{"formula": "monoclinic MoSrBa2O6", "sg": "P2_1/c", "case": "element: Sr", "xc": "r2SCAN+U, harmonic", "RMS displacement of Sr along one axis at 298 K (r2SCAN+U) [angstrom]": 0.079}